Formula, Space group, Functional, Remark, Result
P2/c GdTaO4(010) on P-3m1 CaMg2N2(0001), -, r²SCAN+rVV10 with HSE06 band edges, 4f levels left out, barrier height for holes going from GdTaO4 to CaMg2N2 -4.01 eV; barrier height for electrons going from CaMg2N2 to GdTaO4 -1.71 eV
Ta2N3Cl, "Fmmm, no. 69", DFT-r2SCAN, -, density 7.61 g/cm³; decomposition energy ΔEd (compound minus competing phases) 223 meV/atom; atomisation energy per atom 6.38 eV per atom; electronic density of states at the Fermi level N(EF) 0.08 per eV per atom
Fm-3m KCl (100) on top of I4/mmm Ca4P2O (001), -, r²SCAN+rVV10, -, work of separation per unit area 0.794 J/m²; closest atomic contact across the interface 2.80 Å; interfacial dipole energy -0.976 eV
interphase boundary between Cu and Ta, -, DFT-r2SCAN, -, specific interface energy σ_int 0.609 J/m²; interfacial work of separation 3.53 J/m²